Density, by material and method

### HfBe2 (P6/mmm)
| source | value | notes |
|---|---|---|
| r2SCAN+rVV10 | 8.37 g/cm³ | calculated |
| DFT (PBE) | 8.29 g/cm³ | calculated |
| r2SCAN meta-GGA | 8.33 g/cm³ | calculated |
| DFT (PBEsol) | 8.48 g/cm³ | calculated |
| lab | 8.322 g/cm³ | X-ray density |

### CsSbClF3 (I-42m)
| source | value | notes |
|---|---|---|
| r2SCAN+rVV10 | 4.22 g/cm³ | calculated |
| r2SCAN meta-GGA | 4.02 g/cm³ | calculated |
| lab | 3.98 g/cm³ | single crystal |

### BaSi2O4(OH)2·2H2O (P21/c)
| source | value | notes |
|---|---|---|
| r2SCAN meta-GGA | 3.11 g/cm³ | calculated |
| lab | 3.06 g/cm³ | krauskopfite, single crystal, calculated from X-ray cell |
| lab | 3.14 g/cm³ | krauskopfite, single crystal, measured specific gravity |

### Ca2RuH6 (Fm-3m)
| source | value | notes |
|---|---|---|
| r2SCAN+rVV10 | 3.4 g/cm³ | calculated |
| DFT (PBEsol) | 3.44 g/cm³ | calculated |
| HSE06 hybrid DFT | 3.352 g/cm³ | calculated |
| DFT (PBE) | 3.31 g/cm³ | calculated |
| r2SCAN meta-GGA | 3.35 g/cm³ | calculated |
| lab | 3.32 g/cm³ | fluorite-type metal lattice |